Computed values

With DFT-LDA, we obtain for the H_O defect (site 1 of 9) in calcium metasilicate-walstromite (1 in 36) (remark: doubtful) a total magnetic moment per cell of 0.001 Bohr magnetons and a maximum site-projected spin moment of 0.000 Bohr magnetons.

With SCAN+rVV10, we obtain for the Se_In× defect in a sheet of InSbSSe₂ (35-atom cell) a total magnetic moment per cell of 1 Bohr magnetons and a maximum site-projected spin moment of 0.154 Bohr magnetons.